First-principles data

Q: What does HSE06 give for HgZn2Se3 in Cc?
A: The clamped-ion dielectric permittivity ε(∞) is 7.03, the index of refraction is 2.65, the optical anisotropy Δn is 0.032, the below-bandgap Fresnel reflectance is 0.205 and the electronic contribution to the polarizability is 23.3 Å³ per formula unit.